DFT results

* B4BiAsSb2 (space group Amm2): DFT-PBEsol mean atomic volume 17.3 Å3/atom
* La-Ni-Cu compound La2NiCu (space group Amm2), shear strain of +4.5% between the [100] and [001] directions: v2-sregTM N(E) within ~0.2 eV of E_F 0.975 states/eV per atom, mean Fermi velocity ⟨v_F⟩ 2.955 10⁵ m/s